Computed values

crystal, case, theory, remark, result
"Si(100)-(2×1), with one H on each dimer atom", "etch step (*Si)2(*SiH)SiH + F2(g) → (*Si)2SiHF + *SiHF (F2 breaking the Si-Si dimer bond; biaxially strained by +2%), 1.23 nm² cell", r²SCAN+rVV10, -, zero-point correction to the reaction energy (from the separated reactants to the product) 0.09 eV
α-cristobalite SiO2(101) slab with 4.9 single Si–OH groups per square nanometer of surface, "reaction Mg-O-H* + SiMe3(NMe2) → Mg-O-SiMe3* + HNMe2 (next cycle's ligand exchange; following O-H* + MgCp2 → O-Mg(C5H5)* + CpH and then O-Mg(C5H5)* + H2O → O-Mg(OH)* + CpH; the grafted Mg is bonded to two O and one OH of the surface), lateral cell size 1.63 nm²", r²SCAN+rVV10, other bonds change too; the reference surface relaxed to a lower form; the starting fragment isn't quite the equation's, zero-point correction to the reaction energy (from the separated reactants to the separated products) 0.04 eV
"clean Si(001)-2×1, strained by −1.5% in its plane", "reaction Bi (adatom) + Si (top layer) → Bi (top layer) + Si (adatom) (an adatom's exchange into the top layer), 2.29 nm² cell", r²SCAN+rVV10, -, zero-point correction to the reaction energy -0.01 eV
(111)-oriented silver with a clean surface, "etch step ClF3(g) → ClF2 (on 3 Ag) + F (on 3 Ag) (ClF3 breaking its Cl-F bond), A = 1.15 nm² per surface cell", r²SCAN+rVV10, -, zero-point correction to the reaction energy (from the separated reactants to the product) -0.03 eV
otherwise bare Si(001)-2×1 surface with rebonded SB-type steps, "reaction Cl* + H* → HCl(g) (recombinative desorption) at the two atoms of the upper terrace's last dimer (Si-Cl and Ge-H), lateral cell area of 4.73 nm²", r²SCAN+rVV10, "a bare dimer is flat rather than buckled in some state; a structure isn't fully relaxed; other bonds change too; the steps were kept buckled, though a level form with spins is lower in some methods", zero-point correction to the reaction energy (to the separated products) -0.07 eV
"Ge(001)-(2×1):H surface, apart from the reacting sites", "reaction I* + H* → HI(g) (recombinative desorption) at the two atoms of one dimer (Ge-I and Ge-H), lateral cell area of 2.56 nm²", r²SCAN+rVV10, -, zero-point correction to the reaction energy (to the separated products) -0.08 eV
hydrogen-passivated germanium (001) surface with 2×1 periodicity, "reaction Cl(g) + H* → HCl(g) (abstraction by a radical) at a surface Ge atom, lateral cell area of 2.56 nm²", r²SCAN+rVV10, the path is probably at a poor site, zero-point correction to the reaction energy (from the separated reactants to the separated products) -0.02 eV
"NH2/NH-terminated β-Si3N4(0001) (6.0 and 6.0 nm⁻², respectively)", "reaction N-H* + N-ZnEt* → (N)2Zn* + C2H6 (later ligand exchange; following N-H* + ZnEt2 → N-ZnEt* + C2H6; the grafted Zn is bonded to one N and one NH2 of the surface), lateral cell size 1.50 nm²", r²SCAN+rVV10, may be largely strain, zero-point correction to the reaction energy (to the separated products) -0.03 eV
fluorinated (-111) surface of monoclinic ZrO2 with 18.0 F atoms per nm², "ligand transfer F* + SiCl(CH3)3 → Cl* + SiF(CH3)3, which hands Cl to a top Zr atom (originally bonded to 5 F and 3 O), A = 1.33 nm² per surface cell", r²SCAN+rVV10, "other bonds change too; the product has a lower form; the starting site has a lower form; the surface is metastable, as it has a lower form", zero-point correction to the reaction energy (from the separated reactants to the separated products) 0.00 eV
bare Ta(110), "reaction WCl4* → WCl3* + Cl* (further dissociation; following WCl5 → WCl4* + Cl*; the grafted W is bonded to four Ta of the surface), 1.23 nm² cell", r²SCAN+rVV10, other bonds change too; the starting surface has a lower form, zero-point correction to the reaction energy 0.01 eV
hydroxylated (0001) slab of hexagonal La2O3 bearing 10.0 OH per square nanometer of surface, "reaction O-H* + O-Ti(NMe2)3* → (O)2Ti(NMe2)2* + HNMe2 (later ligand exchange; following O-H* + Ti(NMe2)4 → O-Ti(NMe2)3* + HNMe2; the grafted Ti is bonded to one O and one OH of the surface), lateral cell area of 1.20 nm²", r²SCAN+rVV10, other bonds change too, zero-point correction to the reaction energy (to the separated products) 0.05 eV
hydroxylated α-Al2O3(1-102) with surface densities of 4.1 nm⁻² terminal OH and 4.1 nm⁻² bridging OH, "etch step HF(g) → F (on 1 Al) + H (on 1 O) (HF splitting its H-F bond, starting over Al and O), 1.22 nm² slab model", r²SCAN+rVV10, -, zero-point correction to the reaction energy (from the separated reactants to the product) 0.12 eV